Computed values

[LAK on r2SCAN geometries] low-density amorphous InGaZnO4 (4.75 g/cm³), metal with a share of the trapped electrons at an O vacancy (charge 0) (remark: such values missed their lab check, which had only other elements; a learned potential made the glass; some sites aren't minima in HSE06; some sites include a lasting rearrangement of the glass): 32-site mean of the magnitude of C_Q = eQV_zz/h for In-115 where the atom in question is In = 259 MHz, lower end of the range of ¹¹⁵In C_Q magnitudes at 32 indium sites = 113 MHz, ¹¹⁵In nuclear quadrupole coupling constant C_Q (absolute value, maximum over 32 indium sites) = 436 MHz, 1σ dispersion in the magnitude of C_Q (e²qQ/h) for ¹¹⁵In over 32 indium sites = 89 MHz, mean absolute ¹¹⁵In NQCC (C_Q) for the 15 sites with 3 O in the first coordination shell = 294 MHz, mean absolute ¹¹⁵In NQCC (C_Q) for the 15 sites with 4 O in the first coordination shell = 225 MHz